NiScO<sub>3</sub> [Cmcm, no. 63] by r2SCAN+U -> max. atomic moment 1.08 μ_B, net magnetization 0.00 T, modulus of the electron spin polarization P(E<sub>F</sub>) 0.0 %, energy change from FM to the most stable non-FM ordering -38 meV per magnetic atom
MnSiO<sub>4</sub> [Cmmm, no. 65] by r2SCAN+U -> enthalpy of formation -2.39 eV/atom
KAgO [I4/mmm, no. 139] by r2SCANh -> enthalpy of formation -0.87 eV/atom
Ca<sub>2</sub>Ti<sub>3</sub>O<sub>8</sub> [C2/m, no. 12] by r2SCAN meta-GGA -> density ρ 3.65 g/cm3, cohesive energy E<sub>c</sub> 6.56 eV/atom
Os<sub>3</sub>Sn<sub>3</sub>Si<sub>4</sub> [Im-3m, no. 229] by DFT (PBE) -> net magnetic moment μ 0.00 μ_B/atom
TaW<sub>2</sub>Os [P4<sub>2</sub>/mmc, no. 131] by r2SCAN meta-GGA -> net magnetic moment μ 0.00 μ_B/atom
Na<sub>11</sub>Bi<sub>4</sub> [P-43m, no. 215] by r2SCAN meta-GGA -> volume per atom 29.7 Å^3/atom
La2MgBeO5 [Imma] by r2SCAN meta-GGA -> volume per atom 12.0 Å^3/atom